Calculated properties

1. TaWSi4 (P4/mmm): PET-MAD-S 1.6 (machine-learned potential) formation energy -0.35 eV per atom
2. AlScIn2N4 (R-3m): DFT (LDA) formation energy -0.91 eV per atom
3. otavite (CdCO3) (R-3c): DFT-PBE formation energy -1.32 eV per atom [experiment: formation enthalpy -750.6 kJ/mol]
4. SrAlSi (P-6m2): DFT-PBE formation energy -0.40 eV per atom
5. CoRuAl2 (P4/mmm), 1/1 superlattice: DFT-PBE formation energy -0.61 eV per atom
6. RuWMo2 (Fm-3m): DFT-PBE formation energy 0.19 eV per atom
7. CdMgS2 (P3m1): PET-OMAD-S (machine-learned potential) formation energy -1.03 eV per atom
8. SrAg2Ge2 (I4/mmm): rev-vdW-DF2 formation energy -0.33 eV per atom
9. Zr2TaB6 (R-3m): DFT-PBEsol formation energy -0.97 eV per atom
10. TaNbC (P3m1): DFT-PBEsol formation energy -0.61 eV per atom
11. ScInAlN3 (P3m1): DFT-PBE formation energy -0.83 eV per atom
12. Ge3C (P-4m2): DFT-PBEsol formation energy 0.53 eV per atom